Sc2C3N6 (C2/m) by MS1 -> theoretical lowest direct bandgap 2.571 eV
Al2S3 (Cc) by r2SCAN meta-GGA -> highest phonon frequency at q = 0 for the cell used in the calculation 504.0 cm^-1
HfPtSe3Te (P3m1), (0001)-plane biaxial strain: +0.75% by r²SCAN+D3(BJ) -> mean atomic volume 25.2 A^3/atom
NaCN (Pnma) by r²SCAN+D4 -> theoretical energy band gap 6.42 eV
Li3TaSe2Te2 (Cmm2), +1.5% strain applied along the [010] axis by r²SCAN+D3(BJ) -> theoretical energy band gap 2.23 eV
ordered Zr0.5Ti0.5C (Pmmn) by r²SCAN+SOC -> mean atomic volume 11.7 A^3/atom
Ca2SrTi2O7 (I4/mmm), on the lattice of Ca2SrHf2O7 by DFT (PBEsol) (remark: without LO-TO splitting) -> ω_max(Γ) 628 cm^-1
SrCa2Si (P4/mmm) by DFT (PBEsol) -> average electron speed at the Fermi level 3.552 10⁵ m/s, free-carrier plasma energy averaged over all directions 3.676 eV, in-plane Drude plasma frequency 3.745 eV, unscreened plasma frequency along c 3.532 eV, orientation-averaged ρλ product 17.84 10⁻¹⁶ Ω m², ρλ figure of merit for basal-plane transport 19.02 10⁻¹⁶ Ω m²
RaAlO6I (P312) by r²SCAN+D4 -> electron band mass 0.54 m_e
Cu2ZnPbSe4 (I-4) by r2SCAN meta-GGA -> DOS near E_F (about ±0.2 eV) 0.268 states/eV per atom
LiCa2AsO (P4/mmm) by PBEsol+D3 -> mean atomic volume 17.2 A^3/atom
Ti6Nb3NiPd2 (Cmmm), strained +1.12% in shear between [100] and [001] by BLYP -> theoretical energy band gap 0.00 eV
AgCu3In2 (P3m1) by r2SCAN meta-GGA -> mean atomic volume 16.6 A^3/atom
PbGe (C2/m), P = 2 GPa by PET-MAD-S 1.6 (machine-learned potential) -> lowest optical-branch frequency at the BZ center (negative for an imaginary mode) 23.15 cm^-1
AgSn2 (Fm-3m), -0.8% biaxial strain in the (111) plane by DFT (PBEsol) -> theoretical energy band gap 0.00 eV
Cd4Zn2Se3STe2 (C2) by MACE-MPA-0 (machine-learned potential) -> formation energy -0.58 eV atom⁻¹